Within r2SCAN meta-GGA, dissolved Rh in NbSi2 (P6222) (rich limits set by the pure elements or spontaneous vacancies, ignoring other compounds) (remark: not checked against measurements) is found to have a Q_int (equilibrium, Nb-rich, from the most stable site) of 3.29 eV and a Q_int (equilibrium, Si-rich, from the most stable site) of 4.17 eV.
Within RPBE on r2SCAN geometries, dissolved Ni in MoC (P-6m2) (rich limits set by the pure elements or spontaneous vacancies, ignoring other compounds) (remark: not checked against measurements) is found to have a Q_int (equilibrium, Mo-rich, from the most stable site) of 4.54 eV and a Q_int (equilibrium, C-rich, from the most stable site) of 4.91 eV.
Within PBEsol on r2SCAN geometries, V in solid solution in TaN (tantalum mononitride) (#187) (rich limits set by the pure elements or spontaneous vacancies, ignoring other compounds) (remark: not checked against measurements) is found to have a Q_int (equilibrium, Ta-rich, from the most stable site) of 12.00 eV and a Q_int (equilibrium, N-rich, from the most stable site) of 14.67 eV.
In in solid solution in TiN (titanium mononitride) (#225) (rich limits set by the pure elements or spontaneous vacancies, ignoring other compounds) was studied in PBEsol on r2SCAN geometries (remark: not checked against measurements), where its Q_int (equilibrium, Ti-rich, from the most stable site) equals 10.84 eV and its Q_int (equilibrium, N-rich, from the most stable site) equals 13.38 eV.
Dissolved Pd in RuSi (Pm-3m) (rich limits set by the pure elements or spontaneous vacancies, ignoring other compounds) was studied in r2SCAN meta-GGA (remark: not checked against measurements), where its Q_int (equilibrium, Ru-rich, from the most stable site) equals 7.34 eV and its Q_int (equilibrium, Si-rich, from the most stable site) equals 7.61 eV.
Within optB86b-vdW on r2SCAN geometries, Fe in solid solution in WC (tungsten monocarbide) (#187) (rich limits set by the pure elements or spontaneous vacancies, ignoring other compounds) (remark: not checked against measurements) is found to have a Q_int (equilibrium, W-rich, from the most stable site) of 6.78 eV and a Q_int (equilibrium, C-rich, from the most stable site) of 7.27 eV.
Mn in solid solution in Mo3Si (trimolybdenum silicide) (#223) (rich limits set by the pure elements or spontaneous vacancies, ignoring other compounds) was studied in r2SCAN meta-GGA (remark: not checked against measurements), where its Q_int (equilibrium, Mo-rich, from the most stable site) equals 6.38 eV and its Q_int (equilibrium, Si-rich, from the most stable site) equals 6.31 eV.
Dissolved Pd in W (Pm-3n) was studied in RPBE on r2SCAN geometries (remark: the same calculation in r2SCAN missed its lab check), where its Q_int (equilibrium, from the most stable site) equals 6.97 eV.
Ga in solid solution in TiC (titanium monocarbide) (#225) (rich limits set by the pure elements or spontaneous vacancies, ignoring other compounds) was studied in optB86b-vdW on r2SCAN geometries (remark: not checked against measurements), where its Q_int (equilibrium, Ti-rich, from the most stable site) equals 6.45 eV and its Q_int (equilibrium, C-rich, from the most stable site) equals 5.59 eV.
Hf in solid solution in N5 Ta4 (#87) (rich limits set by the pure elements or spontaneous vacancies, ignoring other compounds) was studied in optB86b-vdW on r2SCAN geometries (remark: not checked against measurements), where its Q_int (equilibrium, Ta-rich, from the most stable site) equals 5.92 eV and its Q_int (equilibrium, N-rich, from the most stable site) equals 8.47 eV.
Ta in solid solution in Ni3Si (trinickel silicide) (#221) (rich limits set by the pure elements or spontaneous vacancies, ignoring other compounds) was studied in PBEsol on r2SCAN geometries (remark: not checked against measurements; a lower, disordered structure isn't counted; this route is in doubt), where its Q_int (equilibrium, Ni-rich, from the most stable site) equals 7.50 eV and its Q_int (equilibrium, Si-rich, from the most stable site) equals 5.83 eV.
Os in solid solution in WN (tungsten mononitride) (#221) (rich limits set by the pure elements or spontaneous vacancies, ignoring other compounds) was studied in optB86b-vdW on r2SCAN geometries (remark: not checked against measurements; a lower, disordered structure isn't counted; a lower resting form isn't counted; this route is in doubt), where its Q_int (equilibrium, W-rich, from the most stable site) equals 5.50 eV and its Q_int (equilibrium, N-rich, from the most stable site) equals 6.58 eV.
Mo in solid solution in HfB2 (hafnium diboride) (#191) (rich limits set by the pure elements or spontaneous vacancies, ignoring other compounds) was studied in PBEsol on r2SCAN geometries (remark: not checked against measurements; may not be converged with the cell's size; this route is in doubt), where its Q_int (equilibrium, Hf-rich, from the most stable site) equals 12.61 eV and its Q_int (equilibrium, B-rich, from the most stable site) equals 15.84 eV.
Within RPBE on r2SCAN geometries, V in solid solution in WSi2 (tungsten silicide) (#139) (rich limits set by the pure elements or spontaneous vacancies, ignoring other compounds) (remark: not checked against measurements; may not be converged with the cell's size; this route is in doubt) is found to have a Q_int (equilibrium, W-rich, from the most stable site) of 7.62 eV and a Q_int (equilibrium, Si-rich, from the most stable site) of 8.53 eV.
Within PBEsol on r2SCAN geometries, dissolved Os in W2C (P-31m) (rich limits set by the pure elements or spontaneous vacancies, ignoring other compounds) (remark: not checked against measurements) is found to have a Q_int (equilibrium, W-rich, from the most stable site) of 5.46 eV and a Q_int (equilibrium, C-rich, from the most stable site) of 5.56 eV.
Within optB86b-vdW on r2SCAN geometries, Li in solid solution in Zr (zirconium) (#194) (remark: the same calculation in r2SCAN missed its lab check) is found to have a Q_int (equilibrium, from the most stable site) of 1.80 eV.